Simulation summary

When SiC (α, wurtzite, P63mc) is measured, the electron mass is 0.6 m_e.
Task: estimate the DFT-PBEsol result for SiC (silicon carbide) [P-6m2].
Answer: electron band mass 0.39 m0

Task: estimate the DFT-PBEsol result for MoPt [P-6m2].
Answer: density of states N(E) averaged over approximately EF ± 0.2 eV 0.757 states/eV per atom and mean Fermi velocity ⟨vF⟩ 5.665 10⁵ m/s

Task: estimate the DFT-PBEsol result for Ba2FeSnO6 [P4/mmm] (-1.5% uniaxial strain along [001]).
Answer: largest local spin magnetic moment μ_spin 2.884 μB, ΔE vs. the undeformed cell 2.300 meV per atom and axial stress under uniaxial loading (tensile positive) -3.651 GPa

Task: estimate the SevenNet-l3i5 (machine-learned potential) result for Al6PAs5 [P3m1].
Answer: ΔHf -0.53 eV per atom

Task: estimate the PET-MAD-S 1.6 (machine-learned potential) result for CdBeF4 [Cmmm].
Answer: lowest optical phonon frequency at Γ (imaginary shown as negative) -452.2 cm-1

Task: estimate the DFT (LDA) result for ScInAlN3 [P3m1] (-4.5% uniaxial strain along [1-100]).
Answer: ΔE vs. the undeformed cell 26.47 meV per atom and axial stress under uniaxial loading (tensile positive) -18.22 GPa

Task: estimate the WC result for V2MnFe [P4/mmm].
Answer: net magnetization 0.14 μ_B/atom

Task: estimate the DFT-PBE result for SrCaS2 [R-3m].
Answer: ΔHf -2.29 eV per atom